HSE06 hybrid DFT run on Li2RaTiSe4 (I-42m) finished: calculated minimum direct band gap = 2.672 eV, harmonic mean of the directional hole effective masses = 0.728 m0
HSE06 hybrid DFT run on Ga2Al4P3Sb3 (P-4m2), -3.6% biaxial strain in the (001) plane, other dimensions held finished: calculated minimum direct band gap = 1.129 eV, harmonic mean of the directional hole effective masses = 0.229 m0, energy relative to the unstrained structure = 35.16 meV per atom, mean biaxial stress (tension positive) = -6.692 GPa
HSE06 hybrid DFT run on BaCaAl4Se4Te4 (C222) finished: calculated minimum direct band gap = 3.337 eV, median optical transition energy = 6.020 eV
DFT (PBEsol) run on MgCu2SiSSe3 (Cm), -1.6% biaxial strain in the (001) plane finished: calculated minimum direct band gap = 1.022 eV
PBEsol+D3(BJ) run on InGa2Te3 (C2/m) finished: calculated minimum direct band gap = 0.766 eV
HSE06 hybrid DFT run on GeTiO3 (Pm-3m) finished: calculated minimum direct band gap = 3.175 eV, median optical transition energy = 6.296 eV
PBE0 run on Ag2Al2S3Te (C2), +1.6% uniaxial strain along [001] finished: calculated minimum direct band gap = 3.319 eV
QSGW run on Ga6PAs5 (C2), +3% uniaxial strain along [100] finished: calculated minimum direct band gap = 1.709 eV